According to HSE06, a pair made of nitrogen replacing sulfur and titanium replacing molybdenum in molybdenite (MoS2) (space group P6_3/mmc) (2H phase, experimental lattice parameters, -1 charge state, Cs symmetry) has a nitrogen–titanium bond distance in the defect center of 1.955 Å.